DFT results

[r²SCAN] Al5P2As2Sb (R3m): formation energy per atom = -0.56 eV atom⁻¹
[v2-sregTM] cubic perovskite BaMoO3 (Pm-3m), +2.4% biaxial strain in the (001) plane: N(E) within ~0.2 eV of E_F = 0.417 states/eV per atom
[SevenNet-0 (machine-learned potential)] BaAg2Sn (R-3m, rhombohedral): lowest zone-center optical phonon frequency (negative if imaginary) = 37.77 cm-1
[r²SCAN] ZrAgZn2 (F-43m, cubic): N(E) within ~0.2 eV of E_F = 0.349 states/eV per atom, Fermi-surface average of v_F = 6.688 10⁵ m/s, Drude plasma energy ħω_p averaged over directions = 5.124 eV, directionally averaged resistivity–mean free path product = 13.10 10⁻¹⁶ Ω m²
[revM06] MgHg5S2Te4 (P3m1, trigonal), 6 GPa: theoretical electronic band gap = 1.23 eV
[PET-OMat-S (machine-learned potential)] AlNiCu (Imma, orthorhombic): lowest zone-center optical phonon frequency (negative if imaginary) = -80.40 cm-1
[r²SCAN] CsHS (P2_1/m, monoclinic): static relative permittivity = 6.5
[HSE12s] Co6ZnGaSn4 (P6/mmm, hexagonal), at the lattice parameters of Co6ZnGaGe4: theoretical electronic band gap = 0.00 eV
[r²SCAN] HgZnSSe (R3m, rhombohedral), (0001) biaxial strain, ε = -0.5% (remark: doubtful: the gap is so narrow that the bands may be crossed or inverted): theoretical smallest valence-to-conduction band gap at the same k-point = 0.128 eV
[r²SCAN] Au2In3Sb (P-4m2, tetragonal): electrical resistivity at 300 K = 24.8 μΩ cm
[GGA-PBEsol] Nb3Ta (Fm-3m, cubic) (remark: without LO-TO splitting): ω_max(Γ) = 210 cm-1
[r²SCAN] LaY2Fe3Si6 (C2/m, monoclinic): theoretical density = 5.351 g/cc, mean nearest-neighbour (NN) spacing = 2.477 Å, lattice constant a = 6.755 Å, unit-cell parameter b = 11.68 Å, unit cell dimension c = 5.605 Å, interaxial angle β in the conventional cell = 113.6 degrees
[r²SCAN] Zr2SnGeO8 (Cmmm, orthorhombic): average electron effective mass = 0.40 m0
[GGA-PBEsol] Zr2Cd (P63/mmc) (remark: without LO-TO splitting): ω_max(Γ) = 180 cm-1
[PBEsol+DMFT] MnS2 (Pa-3, cubic): largest long-lived d-shell local moment in the paramagnetic state = 1.371 μB, largest instantaneous d-shell magnetic moment = 2.077 μB, effective mass enhancement = 3.734
[rev-vdW-DF2] BaZnGeSi2 (I-4m2, tetragonal): formation energy per atom = -0.22 eV atom⁻¹